[r2SCAN+rVV10] initially clean Si(100)-p(2×2) with buckled dimers after adsorption of 3.4 H atoms per nm², surface unit cell of 1.18 nm² (remark: from a provisional projection): mean H-Si ICOHP for added H bonded to 1 Si = -6.10 eV, ICOBI_avg (H–Si) for added H with 1 H–Si bonds = 0.94